intermetallic FeCoSn2 (No. 191), biaxially strained by +2.4% in the (0001) plane by MACE-MPA-0 (machine-learned potential) => volume 18.0 Å³ per atom
ordered Sn0.25Si0.75O2 (No. 156) by DFT-r2SCAN => volume 19.4 Å³ per atom